First-principles data

Task: estimate the r²SCAN molecular dynamics result for a recoiling Te atom in Sb2Te3 (tetradymite structure, bonded to 6 Sb, 140-atom cell at 0 K, at r2SCAN+rVV10's lattice, kicked along [0.66 -1 0.34 -0.02], 48° from pointing at a bonded neighbour, on a line that passes 0.9 Å from the Te atom 4.2 Å ahead, one trajectory after a recoil of 15.7 eV).
Answer: kinetic energy of the struck atom (at 77.6 fs) 2.24 eV, kinetic energy of the struck atom (at 120.57 fs) 0.24 eV, kinetic energy of the struck atom (at 178.52 fs) 0.33 eV, kinetic energy of the struck atom (at 261.02 fs) 0.44 eV, kinetic energy of the struck atom (at 396.02 fs) 0.27 eV and kinetic energy of the struck atom (at 591.02 fs) 0.25 eV

Task: estimate the r²SCAN molecular dynamics result for the C primary knock-on atom (PKA) in SiC [P6<sub>3</sub>mc] (4H stacking, struck atom on one of the non-equivalent sites with 4 Si first neighbours, 0 K cell of 192 atoms, knock-on direction [-1 0.52 0.48 0.73], tilted 45° from the vector to a bonded neighbour, Si atom 4.3 Å ahead along the recoil line and 0.9 Å off it, individual trajectory with 27.1 eV initial kinetic energy).
Answer: kinetic energy of the struck atom (at 2.16 fs) 24.80 eV, kinetic energy of the struck atom (at 3.24 fs) 22.32 eV, kinetic energy of the struck atom (at 4.94 fs) 18.58 eV, kinetic energy of the struck atom (at 7.43 fs) 16.37 eV, kinetic energy of the struck atom (at 10.85 fs) 13.23 eV and kinetic energy of the struck atom (at 16.37 fs) 6.79 eV

Task: estimate the r²SCAN molecular dynamics result for the As primary knock-on atom (PKA) in GaInAs<sub>2</sub> (CuAu-ordered zinc blende, PKA bonded to 2 Ga and 2 In, 144-atom supercell, 0 K, recoil along [0.53 -1 -0.79], 57° from the nearest bond direction, impact parameter 1.5 Å to the In atom 4.7 Å ahead, single trajectory at E<sub>PKA</sub> = 11.9 eV).
Answer: kinetic energy of the struck atom (at 62.29 fs) 3.88 eV, kinetic energy of the struck atom (at 92.08 fs) 1.82 eV, kinetic energy of the struck atom (at 135.87 fs) 0.68 eV, kinetic energy of the struck atom (at 203.37 fs) 0.62 eV, kinetic energy of the struck atom (at 300.87 fs) 0.02 eV and kinetic energy of the struck atom (at 450.87 fs) 0.23 eV

Task: estimate the r²SCAN molecular dynamics result for the Al primary knock-on atom (PKA) in AlN [P6<sub>3</sub>mc] (wurtzite phase, primary knock-on atom with 4 N nearest neighbors, 192-atom simulation cell, T = 0 K, initial velocity along [-0.73 1 -0.27 -0.28], 43° from the vector to a nearest neighbor, aimed 1.0 Å wide of the N atom 3.5 Å ahead, one 88.7 eV recoil event).
Answer: kinetic energy of the struck atom (at 405.9 fs) 0.09 eV

Task: estimate the r²SCAN molecular dynamics result for the Ga primary knock-on atom (PKA) in GaSb [F-43m] (single 24.8 eV recoil along [-1 0.15 0.55] in a 144-atom cell at 0 K, 4-fold Sb coordination, launched 46° from the vector to a bonded neighbour, initial line of flight passing 1.2 Å from the Sb atom 4.9 Å ahead).
Answer: kinetic energy of the struck atom (at 59.18 fs) 2.55 eV, kinetic energy of the struck atom (at 86.93 fs) 3.02 eV, kinetic energy of the struck atom (at 131.98 fs) 0.41 eV, kinetic energy of the struck atom (at 193.94 fs) 0.28 eV, kinetic energy of the struck atom (at 291.44 fs) 0.18 eV and kinetic energy of the struck atom (at 433.94 fs) 0.57 eV

Q: What does r²SCAN molecular dynamics give for the Ga primary knock-on atom (PKA) in GaN [P6<sub>3</sub>mc] (wurtzite phase, primary knock-on atom with 4 N nearest neighbors, 192-atom simulation cell, T = 0 K, initial velocity along [0.91 -0.22 -0.69 -1], 48° from the vector to a nearest neighbor, aimed 0.9 Å wide of the N atom 4.5 Å ahead, one 29.7 eV recoil event)?
A: The kinetic energy of the struck atom (at 6.21 fs) is 27.13 eV, the kinetic energy of the struck atom (at 8.72 fs) is 25.24 eV, the kinetic energy of the struck atom (at 11.3 fs) is 23.39 eV, the kinetic energy of the struck atom (at 18.16 fs) is 19.12 eV, the kinetic energy of the struck atom (at 25.73 fs) is 14.70 eV and the kinetic energy of the struck atom (at 38.07 fs) is 10.11 eV.

Task: estimate the r²SCAN molecular dynamics result for a recoiling O atom in InGaZnO4 (layered, Ga/Zn-ordered structure, axes b < a < c, bonded to 2 Ga and 2 Zn, 182-atom cell at 0 K, kicked along [0.73 1 0.09], 38° from pointing at a bonded neighbour, on a line that passes 0.5 Å from the O atom 3.2 Å ahead, one trajectory after a recoil of 15.7 eV) (remark: may be off, as a trajectory didn't conserve energy well).
Answer: kinetic energy of the struck atom (at 28.78 fs) 1.17 eV, kinetic energy of the struck atom (at 42.28 fs) 0.51 eV, kinetic energy of the struck atom (at 63.67 fs) 0.66 eV, kinetic energy of the struck atom (at 95.78 fs) 0.36 eV, kinetic energy of the struck atom (at 140.77 fs) 0.05 eV and kinetic energy of the struck atom (at 208.27 fs) 0.14 eV

Task: estimate the r²SCAN molecular dynamics result for the W primary knock-on atom (PKA) in WS<sub>2</sub> (2H polytype, 6 S bonds, 150-atom cell, 0 K, lattice relaxed with r2SCAN+rVV10, recoil direction [-1 0.52 0.48 0.11], 36° from a bond, straight path passing 0.9 Å from the W atom 3.0 Å ahead, single trajectory, initial kinetic energy 35.7 eV).
Answer: kinetic energy of the struck atom (at 94.41 fs) 2.48 eV, kinetic energy of the struck atom (at 140 fs) 3.38 eV, kinetic energy of the struck atom (at 210.35 fs) 2.96 eV, kinetic energy of the struck atom (at 314.52 fs) 0.16 eV, kinetic energy of the struck atom (at 471.14 fs) 0.93 eV and kinetic energy of the struck atom (at 704.32 fs) 1.21 eV

Q: What does r²SCAN molecular dynamics give for the B primary knock-on atom (PKA) in BN (h-BN structure, bonded to 3 N, 192-atom cell, 0 K, r2SCAN+rVV10 lattice parameters, PKA direction [-0.54 -0.46 1 0.4] in four-index notation, 43° off-bond, 0.8 Å impact parameter on the B atom 5.0 Å ahead, individual trajectory, recoil energy 32.6 eV)?
A: The kinetic energy of the struck atom (at 2.33 fs) is 26.98 eV, the kinetic energy of the struck atom (at 3.29 fs) is 23.71 eV, the kinetic energy of the struck atom (at 4.83 fs) is 21.18 eV, the kinetic energy of the struck atom (at 7.09 fs) is 18.49 eV, the kinetic energy of the struck atom (at 10.13 fs) is 15.09 eV and the kinetic energy of the struck atom (at 15.65 fs) is 11.47 eV.

Task: estimate the r²SCAN molecular dynamics result for the F primary knock-on atom (PKA) in AlF<sub>3</sub> (α-AlF<sub>3</sub>, 2 Al neighbours, 176-atom supercell at 0 K, PKA ≈3° off a bond axis pointing towards that neighbour, 3° from the closest bond direction, 124° from c, impact parameter 0.1 Å with the Al atom 1.8 Å ahead, single trajectory at E<sub>PKA</sub> = 56.3 eV) (remark: the pseudopotentials are a few % off in the closest collision).
Answer: kinetic energy of the struck atom (at 2.83 fs) 43.29 eV, kinetic energy of the struck atom (at 4.3 fs) 14.19 eV, kinetic energy of the struck atom (at 6.13 fs) 0.43 eV, kinetic energy of the struck atom (at 9.44 fs) 3.28 eV, kinetic energy of the struck atom (at 13.42 fs) 4.03 eV and kinetic energy of the struck atom (at 20.31 fs) 5.02 eV

Q: What does r²SCAN molecular dynamics give for the O primary knock-on atom (PKA) in HfO<sub>2</sub> (monoclinic (baddeleyite), β = 99° with a < b < c, 3-coordinated by Hf, N = 192, T = 0 K, recoil direction d = [1 -0.98 0.34], 17° from the direction to a bonded neighbour, 0.6 Å miss distance from the Hf atom 2.0 Å ahead, one trajectory, recoil energy 42.8 eV) (remark: the pseudopotentials are a few % off in the closest collision)?
A: The kinetic energy of the struck atom (at 27.67 fs) is 8.66 eV, the kinetic energy of the struck atom (at 41.05 fs) is 7.24 eV, the kinetic energy of the struck atom (at 62.67 fs) is 0.86 eV, the kinetic energy of the struck atom (at 94.01 fs) is 0.92 eV, the kinetic energy of the struck atom (at 140.43 fs) is 0.09 eV and the kinetic energy of the struck atom (at 208.37 fs) is 0.04 eV.